non-crystalline SiOCN with 11 atom % H (represented by Si40O40N18C10H14), reaction Si-O + HCl → Si-Cl + H-O of one molecule with one Si-O bond, at one 1.62 Å bond picked for a low transition state, with the attacked Si bonded to 3 O and 1 N, and the leaving O to 2 Si at an angle of 111° to the bond, in the product / r²SCAN+rVV10 (remark: the glass is a bond-switching model; the attacked bond doesn't fully break) / net atomic charge on the attacked Si (Bader): 3.18 e / net atomic charge of the leaving O from Bader analysis: -1.50 e / Bader charge of the chlorine from the molecule: -0.76 e / net atomic charge of the transferred H from Bader analysis: 0.64 e